First-principles data

When monoclinic Ga4SbAsP2 (space group Pc) is calculated with r2SCAN+rVV10, the formation enthalpy is -0.38 eV per atom. When monoclinic V3La2CaNa2O13 (space group P2_1/m) is calculated with r2SCAN+U, the formation enthalpy is -2.83 eV per atom. When tetragonal Al2PI2Br (space group I-42d) is calculated with PBE0, the formation enthalpy is -0.83 eV per atom. We ran r2SCAN+rVV10 on tetragonal Hf2HS (space group P4/nmm) and found that its formation enthalpy is -1.01 eV per atom.